Computed values

SevenNet-0 (machine-learned potential) predicts that YZnAl (P63/mmc) (-2.4% biaxial strain in the (0001) plane) has a mean atomic volume of 20.5 Å³/atom.
SevenNet-0 (machine-learned potential) predicts that Cs2MnFeC6N6 (Fm-3m) has a mean atomic volume of 16.0 Å³/atom.